DFT results

NaLiAl2Se4 in I-4 / DFT-r2SCAN / lowest Γ-point phonon frequency excluding acoustic modes (imaginary reported as negative): 68.85 cm⁻¹ / one-third of the trace of the high-frequency dielectric tensor: 4.391 / long-wavelength index of refraction (isotropic average): 2.096 / Δn (ne − no): 0.023
La4Pd2Zn2BC in No. 139, +2.4% uniaxial strain along [100] / DFT-r2SCAN (remark: without LO-TO splitting) / highest optical phonon frequency at Γ: 804 cm⁻¹
Zn2SnS4 in I-4, on the lattice of Zn2SnSe4 / SevenNet-l3i5+D3(BJ) (machine-learned potential) (remark: without LO-TO splitting) / highest optical phonon frequency at Γ: 308 cm⁻¹
Mg4AgAl in No. 97 / PET-OMAD-S (machine-learned potential) / lowest Γ-point phonon frequency excluding acoustic modes (imaginary reported as negative): 102.1 cm⁻¹